First-principles data

Q: What does DFT (PBEsol) give for the band of the Si-H stretch of SiH3 bonded to Si (one mode per cell) at the reacting site before the step SiH3* → SiH* + H2(g) (at two bonded surface atoms (Si-SiH3 and Si-H)) on (110)-oriented silicon with hydrogen surface termination outside the reaction site (cell area 1.3 nm²)?
A: The harmonic wavenumber is 2166 cm-1.